Simulation summary

A (10-14)-oriented surface of rhombohedral Bi2MnTiO6 (bismuth manganese titanium oxide) [#146] was studied in r2SCAN+U, where its γ_surf equals 0.79 J m-2.